According to revPBE, Na2Mn2PAs (space group P4mm, No. 99) (magnetic moments reversed on every other (110) plane) (remark: doubtful: it includes the strain energy of another functional's geometry) has an energy referenced to the solution from a ferromagnetic initial guess of 7.79 meV per Mn atom.
At the r²SCAN level, the manganese platinum germanide MnPtGe (space group P6_3/mmc, No. 194) (non-spin-polarized) (remark: doubtful: it includes the strain energy of another functional's geometry) shows an energy referenced to the solution from a ferromagnetic initial guess of 1852 meV per Mn atom.
According to GGA-PBE, Ba2Mn2OSe2F2 (space group I4/mmm) (no spin) has an energy referenced to the solution from a ferromagnetic initial guess of 1635 meV per Mn atom.
According to PW91, the cesium manganese phosphide CsMnP (space group P4/nmm, No. 129) (non-spin-polarized) (remark: doubtful: it includes the strain energy of another functional's geometry) has an energy referenced to the solution from a ferromagnetic initial guess of 186.4 meV per Mn atom.